Computed values

MS-PBEl gives tetragonal W<sub>2</sub>IrNi in P4/mmm, No. 123 (on the lattice of W2IrRh) an electronic density of states near the Fermi level (within about 0.2 eV) of 0.866 states/eV per atom and an average electron speed at the Fermi level of 3.906 10⁵ m/s. PBEsol gives MnPd2PtO6 in Cmmm (-0.75% biaxial strain in the (001) plane) an electronic density of states near the Fermi level (within about 0.2 eV) of 0.386 states/eV per atom, a spin polarization near E<sub>F</sub> of -37.10 %, a maximum local spin moment of 3.489 Bohr magnetons, an E(ε) − E(0) of 0.603 meV atom⁻¹ and an average in-plane normal stress (+ tensile, − compressive) of -1.259 GPa.